Simulation summary

Formula, Space group, Case, Theory, Remark, Result
TlSrSCl, R3m, lattice parameters set to KSrSCl values, HSE, -, calculated min. direct gap 3.192 eV
VMoNi10, P-1, -, MS1, doubtful: it includes the strain energy of another functional's geometry, energy relative to the composition-weighted average of VNi₅ and MoNi₅ in their C2/m forms 0.984 meV atom⁻¹
TiRuAl₅, P4/mmm, -, GGA-PBEsol, -, "C33 212.4 GPa; C44 76.18 GPa; Poisson's ratio (Voigt–Reuss–Hill average) 0.259; polycrystalline longitudinal sound velocity 7.095 km s⁻¹; speed of sound (shear waves, polycrystal) 4.045 km s⁻¹; Debye temperature from elastic constants 532.2 K"
Sc₂SSe₂, R3̄m, -, PET-OMAD-S+D3(BJ) (machine-learned potential), -, mean atomic volume 20.6 Å³ per atom
Ca₂MgTe₂S, Immm, -, SevenNet-0 (machine-learned potential), -, "modulus of rigidity (Hill average) 22.04 GPa; isotropic Young's modulus in the Voigt–Reuss–Hill (VRH) scheme 56.50 GPa; Poisson's ratio (Voigt–Reuss–Hill average) 0.281; polycrystalline longitudinal sound velocity 4.342 km s⁻¹; speed of sound (shear waves, polycrystal) 2.394 km s⁻¹; Debye temperature from elastic constants 261.0 K"
ordered Ta₃Te₁.₅S₀.₅, Amm2, -, vdW-DF, doubtful, density of electronic states g(E) within roughly 0.2 eV on either side of the Fermi level 0.590 states/eV per atom
YVSe₄, I4₁/a, -, GGA-PBEsol, without LO-TO splitting, highest phonon wavenumber at q = 0 (without LO–TO splitting) 344 cm⁻¹
TaHfMoRh, P4mm, -, vdW-DF3-opt2, -, formation energy from the elements -0.47 eV/atom
In₅NP₃As, R3m, -, GGA-PBEsol, -, mean atomic volume 23.8 Å³ per atom
BaCuGa₂, R3̄m, -, r²SCAN, -, mean atomic volume 23.8 Å³ per atom
Nb₂MnVPt₄, Cmmm, -, GGA-PBEsol, -, mean atomic volume 14.8 Å³ per atom
LaPtNiGa, R3m, -, r2SCAN+rVV10, -, formation energy from the elements -0.78 eV/atom
KIF2, P63/mmc, "+3% biaxial strain in the (10-10) plane, other dimensions held", WC, without LO-TO splitting, highest phonon wavenumber at q = 0 (without LO–TO splitting) 455 cm⁻¹
SnSi2Ge3, Cm, +2% biaxial strain in the (001) plane, GGA-PBEsol, -, E_strain 7.928 meV atom⁻¹; mean biaxial stress (tension positive) 2.611 GPa
zinc-blende Si₀.₅Ge₀.₅, -, "+3% shear, axes [001] and [110]", PBEsol on HSE06 bands+SOC, -, mean mobility of electrons over crystal directions at room temperature 532.9 cm² V⁻¹ s⁻¹; isotropically averaged hole mobility (T = 300 K) 3411 cm² V⁻¹ s⁻¹
SiGe3, R3m, +3% biaxial strain in the (0001) plane, r²SCAN, -, mean atomic volume 23.2 Å³ per atom